{"formula": "Ge(OSiH3)(SiH3)2-SiH3 + HF2⁻(aq) (Ge–Si cleavage, cluster model of SiGe under native oxide)", "case": "3 additional explicit H₂O, etchant at 1 mol L⁻¹, associative reaction path", "xc": "LC-ωPBE-D3(BJ)/SMD//B3LYP-D4", "remark": "this method missed its lab check; the change with temperature is unreliable; ωB97M-V's barriers for Ge and SiGe are far above those from measured etch rates", "log10 of the Eyring rate per bond in s⁻¹ (80 °C, 1 mol/L of etchant)": -13.1}